ZnIn2Se4 (space group Amm2) by r2SCAN meta-GGA => net magnetization 0.0 μB per atom
SnPdCa (space group Pnma, no. 62) by r2SCAN meta-GGA => net magnetization 0.0 μB per atom
CaRh (space group Pm-3m) by r2SCAN meta-GGA => net magnetization 0.0 μB per atom
NiCrB3 (space group Cmcm, no. 63) by r2SCAN meta-GGA => net magnetization 0.0 μB per atom
GaIrLi (space group P63/mmc, no. 194) by r2SCAN meta-GGA => net magnetization 0.0 μB per atom
tin difluoride (space group P42/mnm, no. 136) by r2SCAN meta-GGA => net magnetization 0.0 μB per atom
Ti2GeSi3 (space group C2, no. 5) by r2SCAN meta-GGA => net magnetization 0.0 μB per atom
ClO2PF6 (space group Cmm2, no. 35) by r2SCAN+rVV10 => net magnetization 0.0 μB per atom
ScZr2MoAg2 (space group P4/mmm) by r2SCAN meta-GGA => net magnetization 0.0 μB per atom
ReTi2B6 (space group P-6m2, no. 187) by r2SCAN meta-GGA => net magnetization 0.0 μB per atom
Cu2Tl3Se3 (space group P4mm, no. 99) by r2SCAN meta-GGA => net magnetization 0.0 μB per atom
Pt2NiTa (space group I4/mmm, no. 139) by DFT (PBE) => net magnetization 0.0 μB per atom
Pb3SrTe2I4 (space group P-3m1, no. 164) by vdW-DF3-opt2 => net magnetization 0.0 μB per atom
YSiH (space group Cmcm) by r2SCAN meta-GGA => net magnetization 0.0 μB per atom
K2ZnC2O6 (space group P-4, no. 81) by r2SCAN meta-GGA => net magnetization 0.0 μB per atom
Rh2Te3 (space group P-31m, no. 162) by r2SCAN meta-GGA (remark: the magnetic order is undecided) => net magnetization 0.0 μB per atom
Li4ZnAl3 (space group R3m) by r2SCAN meta-GGA => net magnetization 0.0 μB per atom
TaCsSeF4 (space group P4, no. 75) by r2SCAN+rVV10 => net magnetization 0.0 μB per atom
Ti4As3 (space group I-43d, no. 220) by r2SCAN meta-GGA => net magnetization 0.0 μB per atom
RbCsTe (space group P4/nmm, no. 129) by r2SCAN+rVV10 => net magnetization 0.0 μB per atom
AlRbTe2 (space group I-42d, no. 122) by r2SCAN meta-GGA => net magnetization 0.0 μB per atom
SnIn4 (space group P-421c, no. 114) by r2SCAN+rVV10 => net magnetization 0.0 μB per atom
ScLaGe (space group I4/mmm, no. 139) by r2SCAN+rVV10 => net magnetization 0.3 μB per atom
ZnBa2As2 (space group Ibam, no. 72) by r2SCAN+rVV10 => net magnetization 0.0 μB per atom